formula	space group	case	method	result
BiIn2Se4	P4/nnc	at 600 K	r2SCAN+rVV10	lattice thermal conductivity along the a axis 0.75 W/(m K); lattice thermal conductivity along the b axis 0.75 W/(m K); lattice part of the thermal conductivity along c 1.3 W/(m K)
Mg4HgS5	R3m	-	r2SCAN meta-GGA	static dielectric constant κ 8.2
tetragonal La₂Ag₂O₂TeSe	No. 99	-	r2SCAN meta-GGA	average frequency weighted by the Ag partial VDOS 74 1/cm; average frequency weighted by the La partial VDOS 127 1/cm; average frequency weighted by the O partial VDOS 350 1/cm; average frequency weighted by the Te partial VDOS 101 1/cm; average frequency weighted by the Se partial VDOS 122 1/cm
tetragonal magnesium zinc tungsten nitride Mg₂ZnWN₄	No. 121	-	r2SCAN meta-GGA	r.m.s. amplitude of thermal vibration of Mg along the c-axis at T = 298 K 0.075 angstrom; rms vibrational amplitude of magnesium in a direction perpendicular to c at 298 K 0.075 angstrom; r.m.s. amplitude of thermal vibration of Zn along the c-axis at T = 298 K 0.085 angstrom; rms vibrational amplitude of zinc in a direction perpendicular to c at 298 K 0.077 angstrom; r.m.s. amplitude of thermal vibration of W along the c-axis at T = 298 K 0.056 angstrom; rms vibrational amplitude of tungsten in a direction perpendicular to c at 298 K 0.055 angstrom
PrY3S6	P21/m	at 300 K	r2SCAN meta-GGA	κph 3.5 W/(m K); kL (no isotope scattering) 3.5 W/(m K); κL at 100 nm grain size 2.4 W/(m K); lattice thermal diffusivity 2.2 mm²/s; CV/V 1.60 MJ/(m³ K); heat-capacity-weighted anharmonic phonon linewidth as a percentage of frequency 1.5
monoclinic Ba₆Te₃SeS₂	No. 12	temperature: 300 K	r2SCAN+rVV10	κph 3.4 W/(m K); kL (no isotope scattering) 3.4 W/(m K); κL at 100 nm grain size 2.3 W/(m K); lattice thermal diffusivity 3.2 mm²/s; CV/V 1.06 MJ/(m³ K); heat-capacity-weighted anharmonic phonon linewidth as a percentage of frequency 1.7
spinel MgSc2Se4	Fd-3m	at 600 K	r2SCAN meta-GGA	κph 3.3 W/(m K); kL (no isotope scattering) 3.4 W/(m K); κL at 100 nm grain size 2.2 W/(m K); lattice thermal diffusivity 2.1 mm²/s; CV/V 1.63 MJ/(m³ K); heat-capacity-weighted anharmonic phonon linewidth as a percentage of frequency 3.1
monoclinic calcium molybdenum oxide CaMo₂O₇	No. 4	-	r2SCAN meta-GGA	n (E ∥ b) 1.628; refractive index for light polarized at θ = 53° from z and φ = 180° from x 1.640; refractive index for light polarized at θ = 37° from z and φ = 0° from x 1.729